1. triclinic Zn4Cu8Si4TeSe15 (P1, no. 1): HSE theoretical widest gap near the Fermi level 1.693 eV, theoretical gap between filled and empty levels 1.693 eV
2. tetragonal Ge3Si5 (P-4m2, no. 115): HSE theoretical widest gap near the Fermi level 1.071 eV, theoretical gap between filled and empty levels 1.071 eV
3. orthorhombic RhAgGeS4 (Imma, no. 74), substitutional arsenic on the sulfur site (next to 1 Ag, 1 Ge and 2 Rh), on 1 of 16 sublattice sites: GGA-PBEsol theoretical widest gap near the Fermi level 0.375 eV, theoretical gap between filled and empty levels 0.000 eV
4. Ba2WO3F4 (Cc), Cl substituting for F (site 3 of 4), 1 in 16: HSE theoretical widest gap near the Fermi level 4.726 eV, theoretical gap between filled and empty levels 4.726 eV